Calculated properties

r2SCAN gives Nb2BaO6 (P4/m, #83) a mean Ba Bader volume of 22.8 Å³, a mean Nb Bader volume of 9.0 Å³ and a mean O Bader volume of 14.1 Å³. r2SCAN gives Pt4PdRh4 (I4/mmm, #139) a mean Rh Bader volume of 13.8 Å³, a mean Pd Bader volume of 13.8 Å³ and a mean Pt Bader volume of 15.8 Å³.